DFT results

CoP2O6 in P-31m, on the lattice of CoAs2O6 / r2SCAN meta-GGA / elastic constant C44: 43.12 GPa / largest spin moment on one atom: 2.756 μB / Poisson's ratio (Hill average): 0.214 / longitudinal speed of sound in a polycrystal: 7.010 km/s / transverse speed of sound in a polycrystal: 4.230 km/s / elastic Debye temperature: 648.9 K
LiHfPd2 in Fm-3m, on the lattice of MgHfPd2 / HSE06 hybrid DFT / elastic constant C44: 23.49 GPa / Poisson's ratio (Hill average): 0.415 / longitudinal speed of sound in a polycrystal: 3.436 km/s / transverse speed of sound in a polycrystal: 1.312 km/s / elastic Debye temperature: 172.0 K
tetragonal intermetallic Hf2TiRu in No. 123 / MACE-MPA-0 (machine-learned potential) / elastic constant C44: 44.98 GPa / Poisson's ratio (Hill average): 0.334 / longitudinal speed of sound in a polycrystal: 4.330 km/s / transverse speed of sound in a polycrystal: 2.162 km/s / elastic Debye temperature: 273.7 K
tetragonal intermetallic Mn3Au4In in No. 139 / MACE-MPA-0 (machine-learned potential) (remark: not the ground state) / elastic constant C44: 44.93 GPa / Poisson's ratio (Hill average): 0.398 / longitudinal speed of sound in a polycrystal: 3.238 km/s / transverse speed of sound in a polycrystal: 1.335 km/s / elastic Debye temperature: 173.1 K
CoMn in P-3m1 / PET-OMat-S (machine-learned potential) / elastic constant C44: 75.97 GPa / Poisson's ratio (Hill average): 0.178 / longitudinal speed of sound in a polycrystal: 5.112 km/s / transverse speed of sound in a polycrystal: 3.198 km/s / elastic Debye temperature: 461.3 K
hexagonal YRh3B2 (yttrium rhodium boride) in No. 191 / SevenNet-0 (machine-learned potential) / elastic constant C44: 77.74 GPa / Poisson's ratio (Hill average): 0.350 / longitudinal speed of sound in a polycrystal: 5.855 km/s / transverse speed of sound in a polycrystal: 2.812 km/s / elastic Debye temperature: 396.2 K
trigonal Al3NP2 in No. 156, lattice parameters set to Ga3NP2 values / DFT (PBEsol) / elastic constant C44: 42.87 GPa / Poisson's ratio (Hill average): 0.297 / longitudinal speed of sound in a polycrystal: 7.875 km/s / transverse speed of sound in a polycrystal: 4.235 km/s / elastic Debye temperature: 546.5 K
hexagonal NaCuSe (sodium copper selenide) in No. 194 / DFT (PBEsol) / elastic constant C44: 13.86 GPa / Poisson's ratio (Hill average): 0.276 / longitudinal speed of sound in a polycrystal: 3.995 km/s / transverse speed of sound in a polycrystal: 2.222 km/s / elastic Debye temperature: 272.4 K
tetragonal intermetallic Pd6AuAg in No. 123 / DFT (PBEsol) / elastic constant C44: 83.82 GPa / Poisson's ratio (Hill average): 0.359 / longitudinal speed of sound in a polycrystal: 4.534 km/s / transverse speed of sound in a polycrystal: 2.125 km/s / elastic Debye temperature: 288.3 K
trigonal intermetallic Rh2Mg2Sn in No. 164 / PET-OMAD-S (machine-learned potential) / elastic constant C44: 34.18 GPa / Poisson's ratio (Hill average): 0.322 / longitudinal speed of sound in a polycrystal: 4.740 km/s / transverse speed of sound in a polycrystal: 2.427 km/s / elastic Debye temperature: 307.9 K
rhombohedral NOSc2 in No. 166 / SevenNet-l3i5 (machine-learned potential) / elastic constant C44: 103.8 GPa / Poisson's ratio (Hill average): 0.257 / longitudinal speed of sound in a polycrystal: 8.313 km/s / transverse speed of sound in a polycrystal: 4.755 km/s / elastic Debye temperature: 700.9 K
rhombohedral ordered LaP0.8Sb0.2 in No. 166 / SevenNet-l3i5 (machine-learned potential) / elastic constant C44: 46.58 GPa / Poisson's ratio (Hill average): 0.290 / longitudinal speed of sound in a polycrystal: 4.648 km/s / transverse speed of sound in a polycrystal: 2.526 km/s / elastic Debye temperature: 273.2 K
Er2Pt2In in P4/mbm / SevenNet-0 (machine-learned potential) / elastic constant C44: 32.64 GPa / Poisson's ratio (Hill average): 0.378 / longitudinal speed of sound in a polycrystal: 3.294 km/s / transverse speed of sound in a polycrystal: 1.457 km/s / elastic Debye temperature: 174.9 K
LiIBr2 in R-3m / DFT (PBEsol) / elastic constant C44: -2.46 GPa
tetragonal intermetallic Nb4ZrFe5 in No. 123, under 6 GPa pressure / PET-OMat-S (machine-learned potential) / elastic constant C44: 52.80 GPa / Poisson's ratio (Hill average): 0.379 / longitudinal speed of sound in a polycrystal: 5.579 km/s / transverse speed of sound in a polycrystal: 2.467 km/s / elastic Debye temperature: 341.2 K
tetragonal intermetallic BaCdPt in No. 129 / r2SCAN meta-GGA / elastic constant C44: 24.08 GPa / Poisson's ratio (Hill average): 0.329 / longitudinal speed of sound in a polycrystal: 2.825 km/s / transverse speed of sound in a polycrystal: 1.427 km/s / elastic Debye temperature: 158.1 K